Simulation summary

## orthorhombic RuHfB2(210) surface (space group Pnma)
r²SCAN results
work function: 4.4 eV

## tetragonal InNi2Ti2(212) surface (space group P4_2/mnm), spin-unpolarized
r²SCAN results
work function: 4.2 eV